betaII-lithium iron orthosilicate (at 600 K) was studied in r2SCAN+U, where its lattice thermal conductivity equals 4.6 W/(m K), its isotopically pure lattice thermal conductivity equals 4.6 W/(m K), its lattice thermal conductivity in 100 nm grains equals 3.5 W/(m K), its lattice thermal diffusivity equals 1.3 mm²/s, its isochoric heat capacity equals 3.60 MJ/(m³ K) and its heat capacity weighted anharmonic linewidth percent of frequency equals 3.5. Hf2C in Fd-3m was studied in PBEsol + SOC, where its superconducting temperature at other mu star (0.10) equals 0.00 K and its superconducting temperature at other mu star (0.16) equals 0.00 K. Within r2SCAN+rVV10, Ba5PtSe4 in I4/mmm (remark: without LO-TO splitting) is found to have a top optical phonon of 154 cm-1. calcium thioaluminate in #70 was studied in r²SCAN, where its energy of formation equals -1.64 eV/atom.